zirconium rhenium tin sulfide (ZrReSn2S8) in C2/m; TM (remark: doubtful: it includes the strain energy of another functional's geometry); formation energy from the elements -0.69 eV per atom
LaYPd2 intermetallic in P4/mmm; optPBE-vdW; formation energy from the elements -0.86 eV per atom